[PBEsol] SiO2 (amorphous, surface OH: 4.1 nm⁻²), band of the antisymmetric Si-O stretch of O bonded to two Si (one mode per cell) at the reacting site after the step O-H* + SiMe3Cl → O-SiMe2Cl* + CH4, 1.5 nm² cell (remark: one small patch, and a learned potential made the glass; the product may have lower forms): mean length of the stretching bonds = 1.625 Å